PBEsol gives the (010) surface of MgZn2O3 in Cc (4.8 Å film) an E_vac − E_VBM of 5.4 eV.
DD-r²SCANH gives magnesium hexafluorotitanate (MgTiF6) in R-3, rhombohedral a theoretical max. energy gap near E_F of 10.67 eV and a theoretical HOMO-LUMO gap of 10.67 eV.
PBEsol gives a neutral Sn monovacancy in SnGePbSi5 in Cm, monoclinic (pure-element reservoirs, 32-atom supercell) a formation enthalpy of 1.5 eV.
r²SCAN predicts that a neutral Ag-on-Ru antisite (next to 2 Co, 4 Nb and 6 Ru) in Nb3Ru5Co2Ag2 in Pm (24-atom cell, from the pure elements) (remark: doubtful) has a formation enthalpy of 1.3 eV.
r²SCAN predicts that the neutral In self-interstitial in Li2AgInCl6 in R3, rhombohedral (30-atom simulation cell) has a displacement d_max of the most displaced host atom of 1.142 Å.
HSE06 gives Sc3CuO6 in P-1, triclinic a mean atomic volume of 11 Å3/atom.
r²SCAN predicts that V4TiNbGa4 in P4/m, tetragonal has a ΔE_f of -0.3 eV atom⁻¹.
rMS-RPBEl gives Mg9AlPd4Cu2 in P1, triclinic (two widely spaced dopants) (remark: doubtful: it includes the strain energy of another functional's geometry) a pair binding energy (negative = bound) of 0.102 eV.
rVV10 gives MnNiSTe in R3m, rhombohedral a near-Fermi-level density of states (DOS, window half-width ≈ 0.2 eV) of 0.562 states/eV per atom, an average v_F of 3.498 10⁵ m/s, a DOS spin polarization near E_F of 32.06 % and a maximum spin magnetic moment on a single atom of 3.554 μ_B.
vdW-DF-C09 predicts that the (100) surface plane of WFePt2 in I4/mmm, tetragonal (slab thickness = 3.8 Å) has a net magnetization of 0.7 μB/atom.
PBEsol gives BaCaZn in C2/m, monoclinic a mean atomic volume of 37 Å3/atom.
HSE06 gives the (11-20) surface plane of KIrSe2 in R-3m, rhombohedral (slab thickness = 11.6 Å) (remark: doubtful: it includes the strain energy of another functional's geometry) an E_surf of 0.8 J/m².
r²SCAN gives the (100) surface of NbSi2C3 in Imm2 (9.4 Å film) a theoretical bandgap energy of 0.0 eV.
r²SCAN predicts that Ti2PdSi2 in P4/mbm, tetragonal has a mean atomic volume of 15 Å3/atom.
HSE06 predicts that a neutral F interstitial defect in RbInP in C2/m, monoclinic (36-atom simulation cell) has a theoretical max. energy gap near E_F of 1.092 eV and a theoretical HOMO-LUMO gap of 0.000 eV.
PET-MAD-S 1.6 (machine-learned potential) predicts that RbPdF6 in R-3m, rhombohedral has a frequency of the lowest Γ-point optical mode (negative values denote imaginary frequencies) of -75.98 cm-1.